First-principles data

Formula & Symmetry & Theory & Remark & Highest Γ-point phonon frequency [cm-1] \\
\hline
HgLi6O4 & P4_2/nmc & MACE-MPA-0 (machine-learned potential) & without LO-TO splitting & 581 \\
ZrSiC2 & P6_3mc & r2SCAN+D3(BJ) & without LO-TO splitting & 829 \\
Ga2PtLi & Fm-3m & PET-OMAD-S (machine-learned potential) & without LO-TO splitting & 344 \\
Ti2Ta2CN3 & Pmm2 & PET-MAD-S 1.6 (machine-learned potential) & without LO-TO splitting & 662 \\